When Sr2MgSe3 [Immm] is calculated with PET-OMat-S (machine-learned potential), the formation energy from the elements is -1.72 eV per atom.
When MgCd2ZnTe4 [R3m] (R3m chemical order, 30% hetero-pairs) is calculated with r²SCAN, the average electron effective mass is 0.12 m0.
When MgV2B6 [P6/mmm] is calculated with r²SCAN, the V/N is 8.2 A^3/atom.
When Ni3AlSn2 [P4/mmm] (P = 2.5 GPa) is calculated with r²SCAN, the V/N is 14.1 A^3/atom.
When Ca2CdPSb [Cmc21] (-1% uniaxial strain parallel to [100]) is calculated with PET-OMat-S+D3(BJ) (machine-learned potential), the energy relative to the unstrained structure is 0.615 meV/atom and the applied uniaxial stress (σ > 0 for tension) is -0.766 GPa.
We ran OFR2 on Cu4ScInAl2S4Se4 [C2] and found that its calculated band-gap energy is 1.00 eV.
When MoPt3S8 [C2/m] is calculated with rVV10 (remark: not the ground state), the formation energy from the elements is -0.46 eV per atom.
When SrCu2O3 [Pmmn] is calculated with PET-MAD-S 1.6 (machine-learned potential), the V/N is 13.2 A^3/atom.
When BaB2O3F2 [P31m] is calculated with rev-vdW-DF2, the orientationally averaged effective hole mass (harmonic average) is 1.913 m0.
We ran HSEsol on IrSn2 [Fm-3m] (-0.8% biaxial strain parallel to (001)) and found that its DOS near E_F (about ±0.2 eV) is 0.350 states/eV per atom and its average Fermi velocity is 8.856 10⁵ m/s.
When BaHfN2 [P4/nmm] is calculated with PBEsol, the stiffness matrix element C33 is 140.9 GPa, the stiffness matrix element C44 is 33.64 GPa, the ν (Hill average) is 0.334, the polycrystalline P-wave velocity is 4.593 km s⁻¹, the v_t (polycrystal) is 2.295 km s⁻¹ and the Debye temperature derived from elastic moduli is 295.4 K.
When MoCrW [P-4m2] is calculated with PET-OMat-S (machine-learned potential), the stiffness matrix element C44 is 72.34 GPa, the ν (Hill average) is 0.375, the polycrystalline P-wave velocity is 5.176 km s⁻¹, the v_t (polycrystal) is 2.314 km s⁻¹ and the Debye temperature derived from elastic moduli is 314.7 K.
When Cd3HgSSe3 [P3m1] is calculated with PET-MAD-S 1.6 (machine-learned potential), the stiffness matrix element C44 is 13.57 GPa, the ν (Hill average) is 0.354, the polycrystalline P-wave velocity is 3.459 km s⁻¹, the v_t (polycrystal) is 1.645 km s⁻¹ and the Debye temperature derived from elastic moduli is 181.1 K.
We ran LDA (VWN) on 1T-vanadium disulfide (P = 6 GPa) and found that its calculated band-gap energy is 0.00 eV.
When PtPdNi2SiGe3 [Pm] (-2.4% uniaxial strain along [001]) is calculated with SevenNet-l3i5 (machine-learned potential), the energy relative to the unstrained structure is 1.144 meV/atom and the applied uniaxial stress (σ > 0 for tension) is -1.021 GPa.
We ran GW (G0W0 from r2SCAN) on selenium dioxide [P42/mbc] (-1.2% uniaxial strain parallel to [100]) and found that its calculated band-gap energy is 5.44 eV.
When RbCoS2 [R-3m] is calculated with PBEsol, the crystal density is 4.649 g/cm3, the ⟨d_NN⟩ is 2.506 angstrom, the cell parameter a is 3.510 angstrom, the unit-cell parameter c is 20.94 angstrom and the average nearest-neighbor distance at the 6-coordinate Co site is 2.284 angstrom.
When Nb2Pd2GeSi [Pmc21] is calculated with PET-OMat-S (machine-learned potential), the lowest zone-centre optic mode frequency (negative when imaginary) is 99.88 cm⁻¹.
When Sr4MgZn3 [I41/amd] is calculated with PET-OMAD-S (machine-learned potential), the G_VRH is 18.36 GPa, the VRH Young's modulus is 44.64 GPa, the highest phonon frequency at q = 0 for the cell used in the calculation is 182.2 cm⁻¹, the E − E(P4/mmm ordering) is -2.157 meV/atom, the ν (Hill average) is 0.215 and the polycrystalline P-wave velocity is 3.549 km s⁻¹.
We ran SCAN+rVV10 on MgZnLa2In2 [Cmcm] and found that its DOS near E_F (about ±0.4 eV) is 0.871 states/eV per atom.
We ran PBEsol on MnCu14Sn [P4/mmm] (remark: without LO-TO splitting) and found that its highest optical phonon frequency at Γ is 259 cm⁻¹.
When A15 tantalum is calculated with r²SCAN, the DOS near E_F (about ±0.2 eV) is 0.770 states/eV per atom.
We ran PBEsol on Gd2HfN2S2 [I4/mmm] and found that its crystal density is 8.126 g/cm3, its ⟨d_NN⟩ is 2.367 angstrom, its cell parameter a is 4.135 angstrom, its unit-cell parameter c is 13.98 angstrom and its average nearest-neighbor distance at the 14-coordinate Gd site is 3.021 angstrom.
When strontium thioaluminate [I422] is calculated with r²SCAN, the Debye temperature derived from elastic moduli is 353.0 K.
We ran r2SCAN0 on AgAuAl2S4 [P2221] (on the lattice of AgAuGa2S4) and found that its calculated minimum vertical band gap is 3.287 eV.
When dichromium carbide [Pnnm] is calculated with PBEsol, the calculated band-gap energy is 0.00 eV.
When ε-InSe [P-6m2] is calculated with vdW-DF3-opt2, the G_VRH is 14.73 GPa, the VRH Young's modulus is 37.35 GPa, the energy per atom referenced to the P63/mmc structure is -1.47 meV/atom and the ν (Hill average) is 0.268.
We ran PBEsol on CoGeSi [P63/mmc] and found that its V/N is 14.1 A^3/atom.
When Ge3Si [P21/m] (+2% biaxial strain parallel to (001)) is calculated with Tersoff (force field) (remark: without LO-TO splitting), the highest optical phonon frequency at Γ is 470 cm⁻¹.
When K3WO4F [P-43m] is calculated with HSE06, the formation energy from the elements is -2.32 eV per atom.
When Sc3Al [Pm-3m] is calculated with vdW-DF2, the bulk modulus B is 62 GPa.
We ran PBEsol on TaRh [P21/m] and found that its DOS near E_F (about ±0.2 eV) is 0.665 states/eV per atom, its average Fermi velocity is 4.720 10⁵ m/s, its G_VRH is 85.00 GPa, its VRH Young's modulus is 229.1 GPa, its ν (Hill average) is 0.347 and its polycrystalline P-wave velocity is 4.897 km s⁻¹.